First-principles data

tetragonal CsKAu2S4 (P4/m, tetragonal) | DFT (r2SCAN) | E_f -0.70 eV per atom
monoclinic Fe3CoAs4 (P21/m, monoclinic) | DFT (r2SCAN) | E_f -0.11 eV per atom
monoclinic Na2FeTeO6 (C2/c, monoclinic) | DFT (r2SCAN) | E_f -1.53 eV per atom
triclinic Li3Co3Te2O12 (P-1, triclinic) | r2SCAN+rVV10 | E_f -1.51 eV per atom
NaCl-type NdSb | r2SCAN+rVV10 | E_f -1.45 eV per atom [experiment: formation enthalpy = -58.8 kcal/mol (NaCl type)]
hexagonal HfS2 (P63/mmc, hexagonal) | HSE06+D3 | E_f -1.54 eV per atom
hexagonal Y2CuGeBi (P63/mmc, hexagonal) | DFT (r2SCAN) | E_f -0.89 eV per atom
orthorhombic Rb2LiBr3 (Cmcm, orthorhombic) | r2SCAN+rVV10 | E_f -1.90 eV per atom
trigonal TlAgPb2F6 (P-3m1, trigonal) | DFT (PBEsol) | E_f -1.82 eV per atom
tetragonal Mo4NiB3 (I4/mcm, tetragonal) | DFT (r2SCAN) | E_f -0.39 eV per atom
hexagonal ZrPtP (P-6m2, hexagonal) | DFT (r2SCAN) | E_f -1.22 eV per atom
Heusler Co2ZrAl | DFT (r2SCAN) | E_f -0.51 eV per atom
hexagonal Ca2Pt6B3 (P-6m2, hexagonal) | DFT (r2SCAN) | E_f -0.70 eV per atom
cubic Pt3Sb (Pm-3m, cubic) | DFT (r2SCAN) | E_f -0.09 eV per atom
tetragonal ThFe8Al4 (I4/mmm, tetragonal) | DFT (PBE) | E_f -0.24 eV per atom
Ca2MgMn6P6 (R-3) | r2SCAN+rVV10 | E_f -0.86 eV per atom